Simulation summary

When PtAlIrO6 (space group P-31c) is calculated with r²SCAN, the magnetisation is 0.26 T and the spin polarisation at Fermi level is -94 %.
We ran r²SCAN+rVV10 on Ag2SiTe3 (space group Cc) and found that its electron mass (at 4° from c) is 0.10 m_e, its electron mass (at 4° from the normal to the bc plane) is 0.16 m_e and its electron mass (along b) is 0.17 m_e.
We ran HSE06 on K2Zn3AlF12 (space group R-3m) and found that its calculated gap of one spin is 7.51 eV.
We ran r²SCAN on HfZr6Al (space group P4/mmm) and found that its reflectance (450 nm) is 52 %, its reflectance (550 nm) is 62 %, its reflectance (633 nm) is 65 % and its reflectance (650 nm) is 66 %.
When Ti3Pd4Zn2 (space group C2/m) is calculated with r²SCAN, the mean interband ε2 from 800 to 2500 nm is 38.
We ran HSE06 on MnRh2S4 (space group Fd-3m) and found that its calculated least direct gap is 1.91 eV.
We ran r²SCAN on Sr2MnMoN4 (space group Pmmn) and found that its net magnetic moment is 0.00 μB per atom.
We ran r²SCAN on Ca5Ga3 (space group I4/mcm) and found that its resistivity times mean free path along worst axis is 36.8 ×10⁻¹⁶ Ω m² and its spin polarisation of current is 19 %.
We ran r²SCAN+U shifted to the HSE06 gap on CoInGaO4 (space group Imma) and found that its calculated onset above band gap is 1.22 eV, its onset of direct absorption at 10 per μm is 4.37 eV, its direct absorption at 589 nm is 0.00 per μm and its efficiency of an ideal solar cell 0.5 μm thick by direct absorption is 1.9 %.
When Ca2Pd3ZnGe4 (space group P-4m2) is calculated with r²SCAN, the quadrupole coupling size (Zn) is 2.06 MHz and the highest NQR line (Zn) is 0.617 MHz.
When FeSc2VO6 (space group P1) is calculated with r²SCAN+U, the gap slope with pressure is -15.3 meV/GPa, the calculated gap slope with log volume is 2.63 eV, the calculated least direct gap slope with log volume is 2.61 eV, the log moment slope with log volume is 0.18 and the hydrostatic bulk modulus is 172 GPa.
When CsTiP2O7 (space group P21/c) is calculated with r²SCAN+U, the mean electron effective mass is 9.40 electron masses.